Formula, Symmetry, System, Theory, Result
In, I4/mmm, at 0.5 GPa, AM05, "resistivity times mean free path, ρλ (in the basal plane) 6.606 10⁻¹⁶ Ω m²; resistivity times mean free path, ρλ (along c) 7.438 10⁻¹⁶ Ω m²"
γ-vanadium dihydride, No. 225, biaxially strained by -0.5% in the (001) plane, PBE, "resistivity times mean free path, ρλ (in the basal plane) 7.245 10⁻¹⁶ Ω m²; resistivity times mean free path, ρλ (along c) 7.031 10⁻¹⁶ Ω m²; energy relative to the unstrained cell 0.385 meV/atom; mean in-plane stress, positive in tension -1.618 GPa"
rhombohedral NbAlC, No. 160, -, r2SCAN, "resistivity times mean free path, ρλ (in the basal plane) 18.45 10⁻¹⁶ Ω m²; resistivity times mean free path, ρλ (along c) 28.24 10⁻¹⁶ Ω m²"
rock-salt ZrN, Fm-3m, "-3% biaxial strain in the (001) plane, other dimensions held", PBEsol, "resistivity times mean free path, ρλ (in the basal plane) 6.163 10⁻¹⁶ Ω m²; resistivity times mean free path, ρλ (along c) 6.541 10⁻¹⁶ Ω m²; energy relative to the unstrained cell 51.18 meV/atom; mean in-plane stress, positive in tension -25.43 GPa"